DFT results

HISS run on VF2Cl2 (space group P2/c, no. 13), at a pressure of 3 GPa finished: magnetic moment = 0.20 μB per atom
PBEsol run on TaMoSi4C6 (space group P3m1, no. 156) finished: volume = 11.3 Å^3/atom
PBE0+SOC run on ordered NaGaSe0.5Te1.5 (space group C2, no. 5) finished: volume = 32.1 Å^3/atom
mTASK run on Na5H4F (space group R-3m, no. 166) finished: hole effective mass (harmonic mean over directions) = 3.840 m_0
PBEsol run on KRhTe2 (space group P-3m1, no. 164) finished: m_e* = 0.24 m_0
rev-vdW-DF2 run on MnIrGa (space group I4mm, no. 107) (remark: not the ground state) finished: magnetic moment = 0.43 μB per atom
PET-OMat-S+D3(BJ) (machine-learned potential) run on MgGeN2 (space group R-3m, no. 166) finished: min. optical phonon freq. at Γ (imag. as negative) = 215.6 cm-1
r²SCAN run on CuSiAsS (space group R3m, no. 160) finished: length of lattice vector a = 3.774 Å, c-axis lattice parameter = 18.50 Å, calculated density = 4.336 g/cc, average nearest-neighbour interatomic distance = 2.219 Å